Computed values

Task: estimate the DFT (LDA) result for TiO2 (rutile) (monodomain P42/mnm phase under (001) epitaxial strain of -1%, referred to ideal rutile axes a ≤ b, fixed-strain response at 0 K) (remark: the same calculation in r2SCAN+rVV10 missed its lab check; functionals disagree over twofold along one direction; undoped rutile TiO2 comes out much too soft).
Answer: average static permittivity ⟨εs⟩ 193, zero-frequency dielectric constant for E ⊥ film plane 257, static dielectric constant ε0 in the a direction 161, b-axis static k value 161 and static εr along c 257

Task: estimate the RPBE ΔSCF on r²SCAN+rVV10 geometries result for an N atom (bonded to 4 Mo of the surface) of reacted NF3 (split into N (on Mo) and 3 × F (on Mo)) on clean Mo(110) (0.89 nm⁻² coverage) (remark: not checked against measurements; other products may be lower).
Answer: EB(N 1s) + Φ(adsorbate-free surface) − EB(N 1s of N bonded to 3 F in gas-phase NF3) -12.74 eV

Task: estimate the r²SCAN+rVV10 result for atomic F adsorbed on GaAs(100)-(2×2), ending in As dimers with one H each (adsorbate density 0.78 nm^-2) (remark: a self-trapped state could be lower; the gap nearly closes, so it's sensitive to the cell and method).
Answer: net Bader charge of the adsorbate -0.78 e, vacuum level shift upon adsorption 0.41 eV and absolute Hirshfeld spin moment of the adsorbate 0.01 μB

Task: estimate the LAK on r²SCAN geometries result for an O atom (bonded to 1 Ga and 3 Zn; 3.56 Å from the defect) at interstitial H (charge +1; as a hydroxyl; nearest metals Ga at 2.5 Å, Zn at 2.5 Å, Zn at 2.5 Å, Zn at 2.6 Å and Zn at 2.9 Å) in non-crystalline In–Ga–Zn oxide with [In]:[Ga]:[Zn] = 1:1:4 (remark: such values missed their lab check; a learned potential made the glass).
Answer: ¹⁷O quadrupolar coupling constant C_Q -3.15 MHz

Task: estimate the HSE06 on r²SCAN geometries result for a Ga atom (bonded to 4 O at 1.82 to 1.88 Å) in reduced-density amorphous InGaZnO4 (ρ = 5.53 g cm⁻³) (defect-free, melt-quenched sample 4) (remark: such values missed their lab check; a learned potential made the glass).
Answer: C_Q (e²qQ/h) of ⁷¹Ga 26.4 MHz

Q: What does r²SCAN molecular dynamics give for one impact of a neutral 35 eV Ar atom on clean Cu(111) (incident perpendicular to a 0 K slab, targeted 0.1 Å from the uppermost Cu atom, undeflected path passing 0.10 Å from a top Cu atom and 1.36 Å from one 2.1 Å below the top) (remark: one trajectory, not a mean)?
A: The maximum Ar penetration depth (measured from the highest target atom, negative above it) is -1.14 Å, the nearest approach of the impinging particle to any copper atom is 1.31 Å and the maximum Cu recoil energy in the slab is 27.13 eV.

Task: estimate the CCSD(T)//ωB97X-D3(BJ) result for the gas-phase dissociative electron attachment e⁻ + GeH(NMe2) → Ge(NMe2)⁻ + H (remark: not checked against measurements; a ground state's spin is unsure).
Answer: thermodynamic energy threshold E_thr at 0 K 2.65 eV

Q: What does rev-vdW-DF2 give for Ru(dmbd)(CO)3 adsorbed on Al-terminated RuAl(100) precovered with 14.9 Al per nm² (1.61 nm² cell, dmbd: 2,3-dimethylbutadiene) (remark: an adsorbed state may be short-lived; the layer is metastable)?
A: The net Bader charge of the adsorbate is -3.24 e, the adsorbate-induced work function change is -0.41 eV and the ω_max of the adsorbate (harmonic) is 3071 1/cm.

Q: What does DFT-HSE06 give for F on O's site next to F on O's site in monoclinic HfO2 (space group P21/c) (charge -1, spin 1/2, on the O site with 3 Hf at a mean 2.08 Å and the O site with 3 Hf at a mean 2.08 Å, about C1 symmetry, nucleus: O with 4 Hf at 2.13 to 2.19 Å, 2.18 Å from the atom with the most spin)?
A: The oxygen-17 hyperfine interaction tensor eigenvalue closest to zero is 0.32 MHz, the ¹⁷O principal hyperfine coupling constant (middle by magnitude) is -0.35 MHz, the principal component of A(¹⁷O) with the largest absolute value is -18.3 MHz and the core contribution to the ¹⁷O Fermi contact term is 3.73 MHz.

Q: What does DFT-r2SCAN give for hexagonal Si3N4 (space group No. 176) (β-Si3N4-type phase, tensile loading in the [10-10] direction, all other stresses zero)?
A: The bond distance r_Si–N (bond with the largest elongation, ε_tensile = 21.9%) is 2.129 Å and the bond distance r_Si–N (bond with the largest elongation, ε_tensile = 22.5%) is 2.232 Å.

Q: What does harmonic transition-state theory on RPBE//rev-vdW-DF2 give for the reaction SiH3CH3* → SiH2CH3* + H* on Si-terminated ZrSi2(021) (axes c < a < b) (remark: DFT didn't follow the whole path)?
A: The common logarithm of the rate constant of the back reaction in s⁻¹ per site, at 300 °C and unit coverages is 0.1 and the log10 of the reaction probability per gas-surface collision at 300 °C is -7.3.

Q: What does LAK on r²SCAN geometries give for an O atom (bonded to 1 In, 1 Ga and 1 Zn; 2.19 Å from the defect) at interstitial H (charge -1; as H on metal; nearest metals Zn at 1.7 Å, In at 1.9 Å, Zn at 2.5 Å, Ga at 3.0 Å and In at 3.1 Å) in amorphous In-Ga-Zn oxide (In:Ga:Zn = 3:1:1) (remark: such values missed their lab check; a learned potential made the glass; usually not the lowest form at this charge)?
A: The ¹⁷O quadrupolar coupling constant C_Q is 4.91 MHz.

Q: What does DD-PBE0 on HSE06 geometries give for N on O's site next to N on O's site in alpha-Al2O3 (space group R-3c) (charge +2, spin 1, about C1 symmetry, nucleus: Al with 5 O at 1.84 to 1.97 Å and 1 N at 2.05 Å, 2.05 Å from the atom with the most spin)?
A: The quadrupole coupling constant CQ(²⁷Al) is 4.41 MHz and the net spin within the atom's Voronoi cell is 0.033 electrons.

Task: estimate the DFT-HSE06 result for carbon at the nitrogen position in orthorhombic Ta3N5 (Wyckoff 4c, CN = 4 (Ta), d_avg = 2.14 Å) (remark: an unsure finite-size correction; not checked against measurements).
Answer: E(1−/5+) - E_VBM 1.26 eV and E_CBM - E(1−/5+) 1.01 eV

Q: What does r²SCAN (VASP) give for interstitial iron at an extrinsic stacking fault (ESF) on the (111) plane of cubic Ge (space group No. 227) (in the q = 0 charge state) (remark: not checked against measurements; the reference site may not be converged)?
A: The E_seg at the lowest-energy site in or beside the fault (negative means bound) is -0.135 eV.

Q: What does B2GP-PLYP-D3(BJ)//ωB97X-D3(BJ) give for the gas-phase dissociation AlMe2Br → AlMeBr + CH3 (remark: not checked against measurements)?
A: The energy required to break the bond at T = 0 K is 3.43 eV.

Q: What does r²SCAN+rVV10 give for GeH4/NiSi(010), clean surface, Pnma setting (b shortest) (associative (non-dissociative) adsorption at 0.89 nm⁻²) (remark: not checked against measurements; partly dissociated, with a bond stretched by over 18%; the thin slab distorts; the surface is metastable, as it has a lower form; at best metastable, as a reacted form is lower in r2SCAN+rVV10)?
A: The E_ads (negative for stable adsorption) is -0.83 eV.

Task: estimate the r²SCAN+rVV10 result for a 4-atom Au cluster on Ta(110) (lowest flat-lying form).
Answer: closest Au···Au contact within the cluster 2.87 Å, nearest-neighbour distance to surface Ta 2.68 Å, net atomic charge summed over the cluster, Bader method -2.71 e, sum of the Hirshfeld spin moments of the cluster atoms 0.0 μB and binding energy of the cluster to the surface, relative to the free cluster in the same frozen geometry (positive if bound) 14.50 eV

Task: estimate the scalar-relativistic r²SCAN result for an isolated neutral Ru–Pt atom pair (lowest-energy state found, separate α and β spatial orbitals).
Answer: expectation value of the total spin-squared operator S² at r = 0.9 Å 2.05, expectation value of the total spin-squared operator S² at r = 1 Å 2.04, expectation value of the total spin-squared operator S² at r = 1.1 Å 2.01, expectation value of the total spin-squared operator S² at r = 1.2 Å 2.01, expectation value of the total spin-squared operator S² at r = 1.3 Å 2.01 and expectation value of the total spin-squared operator S² at r = 1.4 Å 2.01

Task: estimate the r²SCAN+rVV10//rev-vdW-DF2 result for H2O on the Si-terminated (111) surface of CoSi2 (remark: the same calculation in rev-vdW-DF2 missed its lab check on binding energies).
Answer: harmonic free energy of adsorption at 10 Pa and 200 °C 0.61 eV, harmonic free energy of adsorption at 10 Pa and 300 °C 0.82 eV and harmonic free energy of adsorption at 10 Pa and 400 °C 1.03 eV

Task: estimate the DFT-r2SCAN result for a sulfur interstitial defect in 4H-SiC (in the lowest-energy configuration along its migration path) (remark: a rival form or path lies close; not checked against measurements).
Answer: algebraically smallest eigenvalue of Pij, the elastic dipole tensor, in the 0 charge state (positive if the crystal expands) 11.8 eV, P2 (q = 0), elastic dipole tensor eigenvalue with P1 ≤ P2 ≤ P3 (positive for expansion) 22.7 eV and elastic dipole tensor, max. principal value (q = 0, > 0 for expansion) 43.7 eV

Q: What does detailed balance with unit sticking on rev-vdW-DF2 give for Cl/γ-TiAl(110) (Al termination) (remark: this method missed its lab check on binding energies)?
A: The log10 k_des (s⁻¹) at 200 °C is -24.0, the log10 k_des (s⁻¹) at 300 °C is -17.4 and the log10 k_des (s⁻¹) at 400 °C is -12.7.

Q: What does LAK + Boltzmann transport with a constant relaxation time give for cubic LiCu2Si (space group No. 225) (at the r2SCAN equilibrium geometry) (remark: the same calculation in r2SCAN missed its lab check on Hall coefficients for a constant mean free path)?
A: The low-field Hall coefficient R0 at T = 295 K is 1.37 ×10⁻¹⁰ m³/C.

Q: What does DFT-r2SCAN give for W at the Σ7 symmetric tilt grain boundary with [0001] tilt axis and (21-30) boundary plane in hcp Ru (energetically preferred site, 0.61 nm² of boundary area per solute atom)?
A: The solute-to-nearest-Ru distance for the W solute is 2.60 Å, the Bader charge of the W solute is 0.86 e, the atomic magnetic moment of the W solute, Hirshfeld partitioning is 0.00 μB and the V_Vor(W solute) is 14.5 Å³.

Q: What does PBE0-D3(BJ)//ωB97X-D3(BJ) give for gaseous NiCp(OH) (name: (cyclopentadienyl)(hydroxo)nickel) (remark: not checked against measurements)?
A: The ionisation energy (vertical) is 8.34 eV and the IE_ad is 8.09 eV.

Task: estimate the HSE06 ΔSCF on r²SCAN geometries result for a Ga atom (neighbours O at 1.93, 1.94, 1.97 and 2.03 Å; H at 1.58 Å; nearest metal Ga at 2.73 Å; 1.58 Å from the defect) at an O vacancy holding two H (charge 0; as two H on metals; the missing O was bonded to 3 Ga; nearest metals Ga at 2.0 Å, Ga at 2.0 Å, Ga at 2.5 Å, Ga at 3.2 Å and Ga at 3.6 Å) in non-crystalline In-Ga oxide of metal composition In:Ga = 1:5 (remark: not checked against measurements; a learned potential made the glass).
Answer: Ga 2p BE shift vs. mean Ga BE of the defect-free film -0.48 eV

Q: What does transition-state theory on optB88-vdW//r²SCAN+rVV10 give for ethanol adsorbed on Si(100)-(2×1), with one H on each dimer atom (1.18 nm² cell, gas at 10 Pa) (remark: not checked against measurements)?
A: The log10 of the equilibrium site occupancy (fraction of sites) by the intact molecule at 250 °C, neglecting reactions is -8.1.

Task: estimate the ωB97M-V/SMD//B3LYP-D4 result for the third intermediate in the aqueous oxidation of the Ge-Si bond of Ge(SiH3)(OH)2-SiH3 (a cluster model of SiGe) by HO2⁻ (3 further explicit waters, etchant at 1 mol/L, multistep oxidation; at this point: with the bond broken and nothing in its place).
Answer: IAO charge on the central Ge atom 0.36 e and IAO-derived partial atomic charge on the Si being displaced 1.01 e

Task: estimate the ωB97M-V//r²SCAN+rVV10 with a CCSD(T) cluster correction result for the etch step (*O)2SiF(OH) + H2O(g) → (*O)SiF(OH)2 + *OH (H2O breaking the Si-O back bond) on hydroxylated α-quartz SiO2(0001) with 9.7 geminal silanols per nm² (periodic surface cell, 1.44 nm² in area) (remark: r2SCAN+rVV10 missed its lab check on barriers; a higher saddle may lie on the way).
Answer: activation energy from the adsorbed state 1.74 eV, apparent activation barrier relative to the separated reactants 1.22 eV and reverse activation energy 1.22 eV

Task: estimate the DFT-HSE06 result for an As dangling bond (backed by one As, one Ga and one In) with added F near the interface of Al2O3 on As-terminated In0.5Ga0.5As(001) (0.9 Å into the In0.5Ga0.5As from its upper (001) interface with Al2O3, arsenic-terminated (interface 1)) (remark: one site in one model; the site was built around H, so may be tight; a lower structure may be missing; the passivant doesn't stay bonded at the defect; the defect moves or rebonds away from this site; not checked against measurements).
Answer: binding energy (positive if bound) relative to interstitial F 8.6 Å into the In0.5Ga0.5As (Fermi level at mid-gap of In0.5Ga0.5As) 2.24 eV and binding energy (positive if bound) relative to interstitial F 8.6 Å into the In0.5Ga0.5As (Fermi level at the CBM of In0.5Ga0.5As) 2.15 eV

Q: What does DFT-r2SCAN give for an O atom (neighbours Ga at 1.87 Å (which has 3 O), Zn at 1.94 Å (4 O), Zn at 1.98 Å (4 O), Zn at 2.21 Å (4 O); 3.04 Å from the defect) at an O vacancy (charge +1; the missing O was bonded to 2 Ga and 1 Zn; nearest metals Ga at 1.7 Å, Zn at 1.9 Å, Zn at 2.5 Å, Ga at 3.2 Å and Zn at 3.6 Å) in non-crystalline Ga-Zn oxide of metal composition Ga:Zn = 1:2 (remark: a learned potential made the glass; this form is never the stable one in HSE06)?
A: The local s spin magnetization inside the PAW sphere is 0.005 electrons and the α minus β p-electron population in the atom's PAW sphere is 0.050 electrons.

Q: What does r²SCAN+rVV10 give for C_Te in free-standing monolayer GaTe (remark: such values missed their lab check)?
A: The E(2−/1−) - E_VBM is 2.48 eV, the E_CBM - E(2−/1−) is -0.63 eV and the Fermi-level position of the -1/-2 charge-state transition, with the vacuum level as zero is -3.06 eV.